Calculated properties

harmonic transition-state theory on RPBE//rev-vdW-DF2 gives HCl* → Cl* + H* on Cl-precovered Ru(0001) (6.9 Cl atoms/nm²) (1.02 nm² cell) (remark: the saddle is mainly another motion than the bond's breaking) a log10 of the reverse rate constant in s⁻¹ at 300 °C, per site at unit coverages of 7.0.